| crystal | functional | d$_{min}$ (film–substrate) [angstrom] | dipole potential step across the interface [eV] |
|---|---|---|---|
| I4/mcm W5Si3(110) on P21/c PrCuS2(001) | r2SCAN+rVV10 | 2.43 | 0.39 |